two adjacent substitutional C atoms on S sites within the same S layer of suspended single-layer 2H-WS$_2$ | dielectric-dependent range-separated hybrid r2SCAN (remark: a charge is only barely stable; such values missed their lab check) | ε(+/0) − E$_v$ 0.12 eV | E$_c$ − ε(+/0) 2.81 eV | defect level ε(+1/0) with respect to the vacuum level -6.32 eV | ε(-/2-) − E$_v$ 2.79 eV | E$_c$ − ε(-/2-) 0.13 eV | defect level ε(-1/-2) with respect to the vacuum level -3.64 eV
c-BN, $\mathrm{Be_{B}}$–$\mathrm{Be_{B}}$ pair, in its lowest form at each charge | r2SCAN meta-GGA (remark: the pair may not be bound; not checked against measurements) | ε(-/2-) − E$_v$ 0.98 eV | linear pressure coefficient of ε(-1/-2) − E$_{VBM}$ 3 meV/GPa | pressure coefficient of the depth of the (-1/-2) charge transition level below the conduction band edge 1 meV/GPa